K$_2$Rb$_2$OAt$_2$ (I4/mmm, No. 139); r2SCAN+rVV10; electric field gradient V$_{zz}$ at At: -1.11 ×10²¹ V/m²; η$_Q$(At): 0.00
zinkosite (ZnSO$_4$); r2SCAN + spin-orbit coupling; spin-orbit-induced spin splitting in the valence band: 0.00 meV; linear-in-k valence-band spin-splitting parameter: 0.00 eV Å; conduction-band spin splitting: 0.00 meV; spin-splitting parameter α of the conduction band: 0.00 eV Å